[non-SCC DFTB (tight binding)] α-cristobalite SiO2 (P41212): relative total energy (C2 phase taken as zero) = -24.94 meV atom⁻¹
[PBEsol] ZnMgO₂ (R-3m, no. 166): relative total energy (C2 phase taken as zero) = -17.87 meV atom⁻¹
[RPBE] 3C-SiC (F-43m, no. 216) (remark: doubtful: it includes the strain energy of another functional's geometry): relative total energy (C2 phase taken as zero) = -707.3 meV atom⁻¹